{"compound": "C5N4", "space_group": "No. 161", "system": "[1-100], [11-20] shear strain component = +6.75%", "method": "SCAN+rVV10", "computed band gap [eV]": 6.29}
{"compound": "As2Cu6Sr", "space_group": "No. 123", "method": "DFT-r2SCAN", "volume [Å³ per atom]": 16.0}